| crystal | system | method | result |
|---|---|---|---|
| polar orthorhombic (Pca21) HfO2 with Y on 6.25% of the cation sites and compensating vacancies on 1.56% of the O sites | (111) film at 0% biaxial strain, one quasi-random Hf30Y2O63 cell, uniform polarization reversal with oxygen crossing the cation planes, through Pbcm | r²SCAN+rVV10 | volume per cation site (TS) 32.95 Å^3; calculated band gap (at the transition state) 3.84 eV |
| wurtzite-type Al0.75Sc0.25N containing Zr at 6.25% of cation sites and charge-balancing cation vacancies at 2.08% of cation sites | Al32Sc12Zr3N48 SQS (one configuration), (0001) film strained biaxially by +2%, homogeneous +P to -P or reverse switching through the layered hexagonal structure | r²SCAN+rVV10 | volume per cation site (TS) 21.32 Å^3; c/a (TS) 1.320; calculated band gap (at the transition state) 1.93 eV |